Computed values

## GaP (gallium phosphide), Ta on the Ga site, charge 0, spin 1, about Td symmetry, nucleus: Ga with 4 P at 2.36 Å, 7.72 Å from the atom with the most spin, mean of 12 alike
HSE06 results
remark: the isotropic part lacks core polarization
smallest-magnitude principal value of the ⁶⁹Ga hyperfine tensor: 2.90 MHz
⁶⁹Ga A-tensor eigenvalue of intermediate magnitude: 2.90 MHz
⁶⁹Ga A-tensor eigenvalue of largest magnitude: 3.37 MHz

## β-gallium oxide (space group C2/m), pair made of Zn on the Ga site and Ca on the Ga site, charge -1, spin 1/2, on the Ga site with 4 O at a mean 1.84 Å and the Ga site with 6 O at a mean 2.00 Å, about C1 symmetry, nucleus: Ga with 4 O at 1.83 to 1.87 Å, 3.38 Å from the atom with the most spin
HSE06 results
remark: the isotropic part lacks core polarization
smallest-magnitude principal value of the ⁶⁹Ga hyperfine tensor: -15.6 MHz
⁶⁹Ga A-tensor eigenvalue of intermediate magnitude: -16.7 MHz
⁶⁹Ga A-tensor eigenvalue of largest magnitude: -17.0 MHz

## wurtzite GaN (space group P63mc), B on Ga's site next to Ca on Ga's site, charge 0, spin 1/2, about Cs symmetry, nucleus: Ga with 4 N at 1.95 Å, 3.46 Å from the atom with the most spin
HSE06 results
remark: the isotropic part lacks core polarization
smallest-magnitude principal value of the ⁶⁹Ga hyperfine tensor: -7.93 MHz
⁶⁹Ga A-tensor eigenvalue of intermediate magnitude: -9.14 MHz
⁶⁹Ga A-tensor eigenvalue of largest magnitude: -9.57 MHz

## GaAs (gallium arsenide), Ta at an interstitial site, charge +1, spin 1, about C3v symmetry, nucleus: Ga with 4 As at 2.44 to 2.45 Å, 4.7 Å from the atom with the most spin, mean of 6 alike
HSE06 results
remark: the isotropic part lacks core polarization
smallest-magnitude principal value of the ⁶⁹Ga hyperfine tensor: 19.2 MHz
⁶⁹Ga A-tensor eigenvalue of intermediate magnitude: 19.4 MHz
⁶⁹Ga A-tensor eigenvalue of largest magnitude: 22.2 MHz